DFT results

r2SCAN meta-GGA gives the (100) face of Sr2PtIn2 (C2/m) (In-terminated, with Sr and In beneath) a work function of 3.18 eV. r2SCAN meta-GGA gives the (110) face of Pr3InO (Pm-3m) (terminated by 2 Pr, with PrInO beneath) a work function of 2.70 eV. r2SCAN meta-GGA predicts that the (001) face of Nb7P4 (C2/m) (terminated by a half-occupied layer of Nb, with NbP beneath) has a work function of 3.74 eV. r2SCAN meta-GGA predicts that the (010) face of BaMn3(PO4)3 (Imma) (terminated by a half-occupied layer of O, with a half-occupied layer of BaPO2, a half-occupied layer of O and MnO2 beneath) has a work function of 5.28 eV. r2SCAN meta-GGA gives the (10-10) face of Pd3B (P6_322) (terminated by a half-occupied layer of Pd, with Pd2B beneath) a work function of 4.67 eV. r2SCAN+rVV10 gives the (01-1) face of BaAg2VSe3S (P1) (terminated by a half-occupied layer of Ba, with Se beneath) a work function of 3.71 eV. r2SCAN meta-GGA predicts that the (100) face of MnIr2 (Cm) (Mn-terminated, with Ir beneath) has a work function of 4.39 eV. r2SCAN meta-GGA gives the (40-1) face of MgNb3O8 (Cm) (terminated by 1.5 O (out of 2 O), with Nb beneath) a work function of 3.89 eV. r2SCAN meta-GGA predicts that the (010) face of ZrFe4Si2 (Pnnm) (Fe-terminated, with Fe and Si beneath) has a work function of 4.10 eV. r2SCAN meta-GGA predicts that the (112) face of YWN2 (Pnma) (N-terminated, with N and YW beneath) has a work function of 3.87 eV. r2SCAN meta-GGA gives the (101) face of Ta4MoC4 (I4/m) (Ta-terminated, with C and Ta beneath) a work function of 3.44 eV. r2SCAN meta-GGA predicts that the (101) face of UIrSi3 (I4mm) (Si-terminated, with Si and Ir beneath) has a work function of 4.84 eV. r2SCAN meta-GGA predicts that the (112) face of LaCuAl3 (I4mm) (Cu-terminated, with LaAl2 beneath) has a work function of 3.66 eV. r2SCAN+rVV10 gives the (001) face of Cr2TiTe4 (C2/m) (terminated by a half-occupied layer of Cr, with Te beneath) a work function of 4.56 eV. r2SCAN meta-GGA gives the (110) face of Y4Mg2C (Cmmm) (Mg-terminated, with Y beneath) a work function of 3.24 eV. r2SCAN meta-GGA predicts that the (103) face of Ba3ZrRuO7 (I4mm) (terminated by a half-occupied layer of O, with Ba beneath) has a work function of 2.59 eV.